Calculated properties

## reaction AlH3(N(CH3)3)* → AlH3* + N(CH3)3* on Ru(0001) precovered with 1.3 hfac per nm², 1.59 nm² cell, hfac: hexafluoroacetylacetonate
harmonic transition-state theory on rev-vdW-DF2 results
remark: this method missed its lab check on clean surfaces' barriers; may be too fast, as any rise to the separated fragments isn't counted
common logarithm of the reaction probability per surface collision from the gas phase at 300 °C, layer blocking not included: 0.0

## TaN (tantalum nitride) (space group Fm$\bar{3}$m), free-standing (110) nanofilm (thickness 0.78 nm), 5-layer slab
PBEsol on rescaled r²SCAN geometries results
remark: not checked against measurements
formation energy per atom relative to the parent bulk crystal at 0 K: 0.395 eV per atom
excess energy per unit nominal surface area at 0 K: 2.34 J/m²

## amorphous 1:1:2 indium-gallium-zinc oxide, O atom (neighbours Ga at 1.87 Å (which has 3 O), Ga at 1.88 Å (4 O), In at 2.08 Å (4 O); 3.0 Å from the defect) at an O vacancy holding one H (charge 0; as H on metal; the missing O was bonded to 2 Ga and 1 Zn; nearest metals Ga at 1.5 Å, Zn at 2.0 Å, In at 3.0 Å, Zn at 3.2 Å and Zn at 3.3 Å)
HSE06 on r²SCAN geometries results
remark: a learned potential made the glass; this form is never the stable one in HSE06
s-orbital spin population in the atom's PAW sphere: 0.010 electrons
p-electron spin moment of the atom within its PAW sphere: 0.043 electrons

## reaction Ir(CH2CHCHCH2)(Cp)* → Ir(cyclo[CCHCHCHCH])(CH2CHCHCH2)* + H* on Ir(211) precovered with 5.5 H per nm², slab area 1.82 × 10⁻¹⁴ cm² per cell
r²SCAN+rVV10//rev-vdW-DF2 results
remark: the same calculation in rev-vdW-DF2 missed its lab check on clean surfaces' barriers
reaction barrier measured from the adsorbed reactant: 0.53 eV
TS energy vs. gas-phase reactant: -3.32 eV
ΔE$_a$,app (covered − clean), with gas-phase reference states: 1.49 eV

## cubic diamond (carbon), $\mathrm{Se_{C}}$, M$_{tot}$ = 1 μ_B at q = -1, M$_{tot}$ = 0 μ_B at q = -2, metastable state at q = -1
HISS results
remark: such values missed their lab check
lattice relaxation energy in charge state -1, starting from the relaxed structure of charge state -2: 0.74 eV
Huang–Rhys factor in charge state -1, starting from the geometry of charge state -2: 12
1D effective phonon energy ħΩ, charge -1, -1/-2 CCD: 63 meV
lattice relaxation energy in charge state -2, starting from the relaxed structure of charge state -1: 0.77 eV
Huang–Rhys factor in charge state -2, starting from the geometry of charge state -1: 14
1D effective phonon energy ħΩ, charge -2, -1/-2 CCD: 56 meV

## corundum (alumina), $\mathrm{Se_{O}}$, charge +1, spin 1/2, about C2 symmetry, nucleus: Al with 5 O at 1.75 to 2.11 Å and 1 Se at 2.18 Å, 2.18 Å from the atom with the most spin, mean of 2 alike
PBEsol on HSE06 geometries results
remark: this charge is never the stable one
²⁷Al quadrupolar coupling constant: -12.7 MHz
∫(ρ↑ − ρ↓) dV over the atom's Voronoi cell: 0.000 electrons

## Au (gold) (space group Fm$\bar{3}$m), solute La atoms
optB86b-vdW on r²SCAN geometries results
remark: the same calculation in r2SCAN missed its lab check on differences between solutes
Q$_{vac}$ (equilibrium, from the most stable site): 0.67 eV

## transition state of the gas-phase ligand exchange Ti(N(CH3)2)3Cp + AlH3 → TiH(N(CH3)2)3 + AlH2Cp, singlet pathway, elementary step 1 of 2
ωB97X-D3(BJ) results
imaginary frequency magnitude: 98 1/cm
bond length d_Ti–Al of the additional bond between the two reacting species: 3.14 Å
Mayer bond order for the additional inter-reactant Ti-Al bond: 0.16
total Hirshfeld charge of the reactant 1 fragment: 0.20 e

## shorted ZrO$_2$-based FeCAP (Pca21 phase, (111) orientation) with Au(111) electrodes, 6 cation planes thick, fcc Au strained to fit the film, abrupt single-domain model, polarization counted from cubic fluorite, at the interface that the polarization points away from
r²SCAN+rVV10 results
remark: not checked against measurements; the electrode is strained by up to 6.8%; an electrode reconstructed
distance between the film's outermost cation plane and the first electrode plane: 3.51 Å
intralayer buckling of the electrode's 1st layer: 1.11 Å
σ$_{Bader}$ (electrode half next to the interface): 0.64 e/nm²
mean Bader charge q$_{Bader}$ of the film's outermost O: -1.27 e
furthest extent of the film's oxygen beyond its last cation layer towards the electrode: 1.13 Å

## reaction MoH2Cp2* → MoH2(Cp)* + (Cp)* on Mo(110)
rev-vdW-DF2 results
remark: this method missed its lab check; an adsorbate's ring lies on the surface, and has nearly left its metal; it probably has a faster way to split
reaction barrier measured from the adsorbed reactant: 0.31 eV

## amorphous In-Ga-Zn oxide (In:Ga:Zn = 1:3:6), O atom (bonded to 1 Ga and 2 Zn; 3.63 Å from the defect) at interstitial H (charge +1; as a hydroxyl; nearest metals Ga at 2.2 Å, Zn at 2.3 Å, Zn at 2.3 Å, Zn at 2.7 Å and Zn at 2.8 Å)
DFT (r2SCAN) results
remark: such values missed their lab check; a learned potential made the glass; includes a lasting rearrangement of the glass
oxygen-17 quadrupolar coupling C_Q: 5.54 MHz
η$_Q$: 0.81

## ordered Mg$_{0.75}$Cd$_{0.25}$Te (space group P$\bar{4}$3m), $\mathrm{Sc_{Mg}}$, alloy with an ordered atomic arrangement
hybrid DFT (HSE06) results
remark: spin-orbit coupling matters here, and is left out; less sure for a partly filled d or f shell; the host's gap may be too narrow; this method missed its lab check
(+/0) thermodynamic transition level above the valence band edge: 2.15 eV
(+/0) thermodynamic transition level below the conduction band edge: 0.61 eV

## amorphous 3:1:1 indium-gallium-zinc oxide, O atom (bonded to 1 In and 2 Ga; to 2 In and 2 Ga without the defect; 3.76 Å from the defect) at interstitial H (charge -1; as a hydroxyl; nearest metals Ga at 2.5 Å, In at 2.6 Å, In at 2.6 Å, Ga at 2.6 Å and In at 3.1 Å)
LAK on r²SCAN geometries results
remark: such values missed their lab check; a learned potential made the glass; metals trap two of the electrons, and in HSE06 such forms are almost never as stable as charge +1
oxygen-17 quadrupolar coupling C_Q: 4.85 MHz

## β-Si3N4(0001) with 6.0 NH2 and 6.0 NH per nm², reaction N-SiH(NMe2)2* + N → N-SiH(NMe2)(NMeCH2)* + NH (hydrogen abstraction by a radical; following N-H* + SiH(NMe2)3 → N-SiH(NMe2)2* + HNMe2; the grafted Si is bonded to one NH of the surface), 1.50 nm² cell
HSE06-D3(BJ)//r²SCAN+rVV10 results
remark: not checked against measurements
energy of reaction ΔE$_r$ (reactants and products both separated): 0.40 eV

## interstitial Zr in a-SiCN:H with 39 at.% H, total charge +3, E$_F$ halfway between the band edges, sample mean over cells with the metal at each cell's lowest-energy site
DFT (r2SCAN) results
remark: not checked against measurements; the glass is a bond-switching model; the glass settled further in some cells
dissolution energy relative to bulk Zr: 4.65 eV
solution energy (atomic Zr reference): -1.02 eV

## Si$_{44}$O$_{66}$ model of amorphous SiOₓ with x = 1.5, one HF molecule, at rest in the lowest-energy site of one cell, centered 2.63 Å from the nearest atom of the pristine glass, shortest contact H–O 1.70 Å
r²SCAN+rVV10 results
remark: the glass is a bond-switching model
harmonic wavenumber ν̃ of the highest-frequency guest mode in a rigid glass matrix: 3570 1/cm
harmonic vibrational frequency of the guest's 2nd highest mode with the glass atoms frozen: 760 1/cm
3rd highest harmonic eigenfrequency of the guest with the glass immobilised: 610 1/cm
4th highest harmonic frequency of the guest (host atoms fixed): 170 1/cm
5th highest harmonic frequency of the guest (host atoms fixed): 90 1/cm
6th highest harmonic frequency of the guest (host atoms fixed): 50 1/cm